DFT results

C10H18AgN3O6 (P-1, triclinic) by r2SCAN+rVV10 → E_hull 253 meV per atom, energy of cohesion 4.39 eV per atom, ρ_calc 1.93 g/cm³
MoOF (P3m1, trigonal) by r2SCAN+U+rVV10 → slope of Eg versus pressure 9.3 meV/GPa, calculated change in band gap per unit volumetric strain -0.38 eV, calculated direct band gap deformation potential ∂Eg,dir/∂ln V -0.08 eV, volume scaling exponent of the magnetic moment 0.11, inverse volume compressibility 41.2 GPa
CuAg2Te2S6 (C2/m, monoclinic) by r2SCAN → absolute local spin moment on Cu including SOC 0.23 Bohr magnetons
ThBaTe4 (C2/m, monoclinic) by r2SCAN+rVV10 → elastic constant C44 22.9 GPa, elastic constant C55 26.8 GPa, elastic constant C66 12.2 GPa, elastic constant C15 1.4 GPa, elastic constant C25 -5.5 GPa, elastic constant C35 4.8 GPa
C12H8CuN4O2 (P21, monoclinic) by r2SCAN+rVV10 → local magnetic moment on Cu 0.62 Bohr magnetons
HfSc2P (Cmcm, orthorhombic) by r2SCAN (remark: metallic, and in good metals electrons carry most of the heat) → Pugh's ratio B/G 1.52, vl 5.39 km s⁻¹, vt 3.19 km s⁻¹, average speed of sound 3.54 km s⁻¹, θ_Debye 390 K, κ_min 0.90 W/(m·K)
AlNi5Sc4 (P4/mmm, tetragonal) by r2SCAN → PDOS(EF) of scandium 3d orbitals per eV per atom of Sc 0.50, PDOS(EF) of nickel 3d orbitals per eV per atom of Ni 0.43, PDOS(EF) of aluminum 3p orbitals per eV per atom of Al 0.33
BaAg2P4 (Fddd) by r2SCAN → ratio of absorption cross-section to particle volume for a small sphere suspended in water at wavelengths of 400 to 700 nm 7.4 μm²/μm³, ratio of absorption cross-section to particle volume for a small sphere suspended in water at wavelengths of 700 to 1350 nm 3.3 μm²/μm³